Crystal; Functional; Remark; Log10 of the high-pressure rate constant in s⁻¹ (200 °C); Log10 of the high-pressure rate constant in s⁻¹ (300 °C); Log10 of the high-pressure rate constant in s⁻¹ (400 °C)
the gas-phase reaction SiH2(NMe2)2 → Si(NMe2)2 + H2; transition-state theory on ωB97M-V//PBE0-D3(BJ); not checked against measurements; -20.0; -14.1; -9.9
gas-phase reaction TeEt2 → TeHEt + C2H4; transition-state theory on r2SCAN-D4//PBE0-D3(BJ); "not checked against measurements; the program warned about an electronic state"; -10.1; -5.9; -2.9
gas-phase reaction AlH2(iBu) → AlH3 + Me2C=CH2; transition-state theory on ωB97M(2)//PBE0-D3(BJ); "not checked against measurements; the saddle lies below the separated products"; 1.4; 3.4; 4.8
the gas-phase reaction SnH3(iPr) → SnH2 + C3H8; transition-state theory on r2SCAN-D4//PBE0-D3(BJ); not checked against measurements; -7.9; -4.1; -1.5
gas-phase reaction BH2(NEt2) → BH2(NHEt) + C2H4; transition-state theory on CCSD(T)//PBE0-D3(BJ); not checked against measurements; -26.6; -19.4; -14.3
gas-phase reaction Hf(NMe2)3(OEt) → HfH(NMe2)3 + MeCHO; transition-state theory on CCSD(T)//PBE0-D3(BJ); "not checked against measurements; the saddle lies below the separated products; a lower saddle may have been missed"; -11.5; -7.3; -4.3
gas-phase reaction SnMe3(NHiPr) → SnMe3(NH2) + propene; transition-state theory on CCSD(T)//PBE0-D3(BJ); not checked against measurements; -16.5; -11.3; -7.6
gas-phase reaction SnH3(OiPr) → SnH4 + Me2CO; transition-state theory on PBE0-D3(BJ); not checked against measurements; -9.1; -5.2; -2.5
gas-phase reaction BEt3 → BHEt2 + C2H4; transition-state theory on PBE0-D3(BJ)//ωB97M-V; "not checked against measurements; the saddle lies below the separated products"; -3.1; -0.3; 1.7
gas-phase reaction Zn(NiPr2)2 → Zn(NHiPr)(NiPr2) + propene; transition-state theory on ωB97M-V//PBE0-D3(BJ); not checked against measurements; -15.1; -10.1; -6.5
gas-phase reaction Ta(iPr)Cl4 → TaHCl4 + propene; transition-state theory on PBE0-D3(BJ); "not checked against measurements; the saddle lies below the separated products"; 1.1; 3.2; 4.6
gas-phase reaction Sb(NEtMe)3 → Sb(NHMe)(NEtMe)2 + C2H4; transition-state theory on r2SCAN-D4//PBE0-D3(BJ); not checked against measurements; -13.9; -9.2; -5.8
gas-phase reaction B(OiPr)3 → BH(OiPr)2 + Me2CO; transition-state theory on CCSD(T)//PBE0-D3(BJ); not checked against measurements; -17.4; -11.9; -8.0
gas-phase reaction GeH3(OEt) → GeH3(OH) + C2H4; transition-state theory on ωB97M-V//PBE0-D3(BJ); not checked against measurements; -15.5; -10.3; -6.7
gas-phase reaction Se(iBu)2 → SeH(iBu) + Me2C=CH2; transition-state theory on PBE0-D3(BJ); not checked against measurements; -15.5; -10.3; -6.6
gas-phase reaction Lu(NMe2)3 → LuH(NMe2)2 + MeN=CH2; transition-state theory on CCSD(T)//PBE0-D3(BJ); "not checked against measurements; the saddle lies below the separated products"; -1.2; 2.3; 4.8
gas-phase reaction BMe2(NHEt) → BHMe2 + HN=CHMe; transition-state theory on r2SCAN-D4//PBE0-D3(BJ); "not checked against measurements; the saddle lies below the separated products"; -11.8; -7.5; -4.4
gas-phase reaction ZrCl3(NEt2) → ZrCl3(NHEt) + C2H4; transition-state theory on ωB97M-V//PBE0-D3(BJ); not checked against measurements; -20.7; -14.7; -10.4
the gas-phase reaction InMe2(tBu) → InHMe2 + Me2C=CH2; transition-state theory on r2SCAN-D4//PBE0-D3(BJ); not checked against measurements; -3.5; -0.7; 1.2
gas-phase reaction SnMe3(NEt2) → SnHMe3 + EtN=CHMe; transition-state theory on PBE0-D3(BJ); not checked against measurements; -13.2; -8.6; -5.3
the gas-phase reaction GeCl3(NiPr2) → GeHCl3 + iPrN=CMe2; transition-state theory on ωB97M-V//PBE0-D3(BJ); not checked against measurements; -16.3; -11.1; -7.5
gas-phase reaction ReO3(OiPr) → ReO3(OH) + propene; transition-state theory on r2SCAN-D4//PBE0-D3(BJ); not checked against measurements; -4.9; -1.6; 0.7
gas-phase reaction In(NiPr2)3 → InH(NiPr2)2 + iPrN=CMe2; transition-state theory on ωB97M(2)//PBE0-D3(BJ); not checked against measurements; -2.1; 0.6; 2.5
the gas-phase reaction TeH(OSiMe3) → Te + SiMe3(OH); transition-state theory on PBE0-D3(BJ); "not checked against measurements; the products need a change of spin"; -5.3; -2.1; 0.2